- wurtzite GaN in P63mc, Re on Ga's site, charge +1, spin 1/2, about Cs symmetry, nucleus: Ga with 4 N at 1.93 to 1.98 Å, 3.28 Å from the atom with the most spin, mean of 2 alike: HSE06 hybrid DFT (remark: the isotropic part lacks core polarization) ⁶⁹Ga principal hyperfine coupling constant (smallest in magnitude) 51.0 MHz, gallium-69 hyperfine parameter along the principal axis of second-strongest coupling 51.4 MHz, largest-magnitude principal value of the ⁶⁹Ga hyperfine tensor 61.8 MHz